First-principles data

Crystal & Symmetry & Theory & Result \\
\hline
Ga2Al3Sb2P3 & Cm & HSE & mean distance from Sb to its 4 nearest neighbours 2.616 Å; mean distance from P to its 4 nearest neighbours 2.400 Å \\
Al4Sb3P & Imma & HSE & mean distance from Sb to its 4 nearest neighbours 2.656 Å \\
Ga7N3Sb2As2 & P1 & HSE & mean distance from Sb to its 4 nearest neighbours 2.585 Å \\
GaAl3SbPAs2 & Amm2 & HSE & mean distance from Sb to its 4 nearest neighbours 2.584 Å \\
InGaAl2P2Sb2 & Cm & r²SCAN & mean distance from Sb to its 4 nearest neighbours 2.665 Å \\
Be2Ge2PSb2As & P1 & r²SCAN & mean distance from Sb to its 4 nearest neighbours 2.542 Å \\